NbCo4Pt (F-43m), -1.5% (001) biaxial strain
functional: GAM
density of states within about 0.2 eV of the Fermi level: 1.503 states/eV per atom
spin polarisation near the Fermi level: -69.03 %
largest spin moment on one atom: 1.622 μB

Co2PtNi3 (P3m1), -3.6% biaxial strain parallel to (0001), zero out-of-plane strain
functional: AM05
density of states within about 0.2 eV of the Fermi level: 1.131 states/eV per atom
spin polarisation near the Fermi level: -68.34 %
largest spin moment on one atom: 1.670 μB

PdNi2InSb (P3m1), +3% (0001) biaxial strain
functional: BEEF-vdW
density of states within about 0.2 eV of the Fermi level: 0.614 states/eV per atom
energy relative to the unstrained cell: 20.88 meV/atom
mean in-plane stress, positive in tension: 6.221 GPa

MoTaS2Se2 (P-6m2), -1.6% biaxial strain in the (0001) plane
functional: rev-vdW-DF2
density of states within about 0.2 eV of the Fermi level: 0.504 states/eV per atom
energy relative to the unstrained cell: 7.809 meV/atom
mean in-plane stress, positive in tension: -3.899 GPa

Co3Pt2PdNi2 (Pmmm)
functional: r2SCAN
density of states within about 0.2 eV of the Fermi level: 0.802 states/eV per atom
spin polarisation near the Fermi level: -62.90 %
largest spin moment on one atom: 2.140 μB

LuAlC (Cmcm)
functional: rMS-RPBEl
density of states within about 0.2 eV of the Fermi level: 0.116 states/eV per atom

In2AlAsSb2 (F222), +3% strain applied along the [001] axis
functional: HSE06
density of states within about 0.2 eV of the Fermi level: 0.359 states/eV per atom

Hf3Ir2PdZnIn2 (Amm2)
functional: LDA
density of states within about 0.2 eV of the Fermi level: 0.580 states/eV per atom

LuYTl6 (P4/mmm), shear strain of +4.5% between the [100] and [001] directions
functional: optB88-vdW
density of states within about 0.2 eV of the Fermi level: 0.483 states/eV per atom

La3Hg2Sn4 (C2/m)
functional: PBEsol
density of states within about 0.2 eV of the Fermi level: 0.395 states/eV per atom
shear modulus (Hill average): 28.99 GPa
Young's modulus (Hill average): 74.51 GPa
Poisson's ratio (Hill average): 0.285
longitudinal speed of sound in a polycrystal: 3.377 km/s
transverse speed of sound in a polycrystal: 1.851 km/s

WPd7Pt (Imm2)
functional: r2SCAN
density of states within about 0.2 eV of the Fermi level: 0.715 states/eV per atom

Sc4Au3Cu (P4/mmm), +1.5% biaxial strain in the (001) plane
functional: PBEsol
density of states within about 0.2 eV of the Fermi level: 0.779 states/eV per atom
mean in-plane stress, positive in tension: 2.103 GPa

ScSnO (P4/nmm)
functional: optB86b-vdW+U
density of states within about 0.2 eV of the Fermi level: 0.259 states/eV per atom

V2Co3Pt (C2)
functional: PBEsol
density of states within about 0.2 eV of the Fermi level: 1.326 states/eV per atom
spin polarisation near the Fermi level: -33.16 %
largest spin moment on one atom: 0.800 μB

Zr3CuP (Cmcm)
functional: vdW-DF-C09
density of states within about 0.2 eV of the Fermi level: 0.903 states/eV per atom

WCo4Al5 (P4/mmm)
functional: BEEF-vdW
density of states within about 0.2 eV of the Fermi level: 0.515 states/eV per atom
spin polarisation near the Fermi level: 22.93 %
largest spin moment on one atom: 0.339 μB

Co4Fe3Ni (P-4m2)
functional: PBEsol
remark: doubtful
density of states within about 0.2 eV of the Fermi level: 1.041 states/eV per atom
spin polarisation near the Fermi level: -54.72 %
largest spin moment on one atom: 2.558 μB

Ag4AuIn3 (P2/m)
functional: v2-sregTM
density of states within about 0.2 eV of the Fermi level: 0.281 states/eV per atom

Hf2AlN (R-3m), same cell size and shape as Hf2GaN
functional: LDA
density of states within about 0.2 eV of the Fermi level: 0.327 states/eV per atom
mean Fermi velocity: 5.404 10⁵ m/s

Rh6PtCu (C2/m), same cell size and shape as Rh6NiCu
functional: HSE06
density of states within about 0.2 eV of the Fermi level: 0.787 states/eV per atom

Cu3SbSe4 (I-42m)
functional: LDA
density of states within about 0.2 eV of the Fermi level: 0.310 states/eV per atom

BAl4N2P3 (I-4m2)
functional: PBEsol
density of states within about 0.2 eV of the Fermi level: 0.134 states/eV per atom

Ti2Bi (I4/mmm)
functional: LDA
density of states within about 0.2 eV of the Fermi level: 1.259 states/eV per atom

Rh2Cu4Al (C2/m)
functional: LDA
density of states within about 0.2 eV of the Fermi level: 0.404 states/eV per atom

Cd2GeSiAs4 (I-42m)
functional: r2SCAN
density of states within about 0.2 eV of the Fermi level: 0.127 states/eV per atom

RhPt8 (I4/mmm), +1.5% strain applied along the [001] axis
functional: SCAN+rVV10
density of states within about 0.2 eV of the Fermi level: 1.746 states/eV per atom

InGeP (P63mc)
functional: BEEF-vdW
remark: doubtful: it relaxed to a cell whose proportions differ from the given one's by over 8%
density of states within about 0.2 eV of the Fermi level: 0.432 states/eV per atom

RhSn2 (I4/mcm), -1% (001) biaxial strain
functional: r2SCAN
density of states within about 0.2 eV of the Fermi level: 0.386 states/eV per atom
mean in-plane stress, positive in tension: -2.347 GPa

Ba3Mg3In2Ga (P-62m), +2% (11-20) biaxial strain
functional: TM
density of states within about 0.2 eV of the Fermi level: 0.946 states/eV per atom

FePt4Ni4 (I4/mmm)
functional: vdW-DF2
density of states within about 0.2 eV of the Fermi level: 0.970 states/eV per atom
spin polarisation near the Fermi level: -22.59 %
largest spin moment on one atom: 2.869 μB

AlMo (C2/m)
functional: HSE06
density of states within about 0.2 eV of the Fermi level: 0.434 states/eV per atom
shear modulus (Hill average): 86.38 GPa
Young's modulus (Hill average): 224.3 GPa
Poisson's ratio (Hill average): 0.298
longitudinal speed of sound in a polycrystal: 6.663 km/s
transverse speed of sound in a polycrystal: 3.573 km/s

ordered PbGe0.8Sn0.2 (Imm2)
functional: SCAN+rVV10
density of states within about 0.2 eV of the Fermi level: 0.188 states/eV per atom